clean Si0.5Ge0.5(100)-p(2×2) surface with buckled dimers, one impact of a neutral 35 eV Ar atom, 0° off-normal, 0 K slab, initial line of flight 0.80 Å from Ge in the top layer and 1.81 Å from Ge at z = 1.5 Å, depth z positive into the slab from the outermost host atom by r²SCAN molecular dynamics (remark: one trajectory, not a mean) => projectile depth at 1 fs -3.77 Å, projectile depth at 6 fs -3.12 Å, projectile depth at 11 fs -2.47 Å, projectile depth at 16.2 fs -1.82 Å, projectile depth at 21.8 fs -1.19 Å, projectile depth at 23.1 fs -1.07 Å
a-SiO2 surface at a free OH coverage of 1.4 per nm², one impact of a neutral 5 eV Cl atom, incident along the normal, aimed at a point 0.1 Å from the highest Si atom, on a line that passes 1.28 Å from O at the top and 1.96 Å from H 0.1 Å above the top, slab at 0 K, depths below the host's highest atom, negative above it by r²SCAN molecular dynamics (remark: one trajectory, not a mean; a learned potential made the glass) => projectile depth at 118.3 fs -1.13 Å, projectile depth at 158.6 fs -0.78 Å, projectile depth at 239.6 fs -1.54 Å, projectile depth at 280.1 fs -1.99 Å, projectile depth at 320.6 fs -2.43 Å, projectile depth at 401.6 fs -3.14 Å